Calculated properties

Within DFT-r2SCAN, a Ga DB (3 N back-bonds) with Mg on the Ga site, SiO₂ on polar GaN, near-interface (0.7 Å deep in GaN, interface 1, Ga-face (0001) GaN/SiO₂) (remark: one site in one model; shallow levels aren't counted) is found to have a stable charge state across the GaN band gap of 0.00 e.
Within DFT-r2SCAN, a Ga dangling bond (backed by three N) with added H near the interface of Si3N4 on the polar faces of GaN (0.6 Å into the GaN from interface 1, the Ga face, (0001), of GaN against Si3N4) (remark: one site in one model; shallow levels aren't counted; a lower structure may be missing; a form with H as a separate proton is probably lower) is found to have a stable charge state across the GaN band gap of 0.00 e.
Within HISS, a (V_O + 2F) defect near the interface of Al₂O₃ with the GaN(0001) substrate (Al₂O₃/GaN interface #2 (N-polar, (000-1)), 1.1 Å on the amorphous Al₂O₃ side) (remark: one site in one model; shallow levels aren't counted) is found to have a stable charge state across the GaN band gap of 0.00 e.